Computed values

With rSCAN, we obtain for AlP (space group P42/mnm) a calculated band gap Eg of 2.14 eV. Experiment gives AlP (F-43m) a band gap of 2.45 eV (300 K, indirect).
Calculations on a sheet of MgSnO2 (space group Pmm2) (1 layer) with HSE06 yield a calculated band gap Eg of 3.21 eV.
Calculations on CdSnZn2Te4 (space group I-4) with PBEsol yield a calculated band gap Eg of 0.30 eV.
Calculations on Hf5RuRh4 (space group P4/mmm) with HSE06 yield a calculated band gap Eg of 0.00 eV.
Calculations on a thin (10-10)-oriented layer of Hf3RhCo2Al3 (thickness: approx. 12 Å, indexing: ordered cell, substitution: Nb for outermost Hf) with WC yield a calculated band gap Eg of 0.00 eV.
With rVV10, we obtain for ScNbCo2Sb2 (space group Pmn21) a calculated band gap Eg of 0.83 eV.
With LDA, we obtain for the (10-10) surface of Hf3IrAu2Al3 (space group P-62m) (17.3 Å film) a calculated band gap Eg of 0.00 eV.
With HSE06, we obtain for Cd3ZnS3Te (space group Pm) a calculated band gap Eg of 1.83 eV.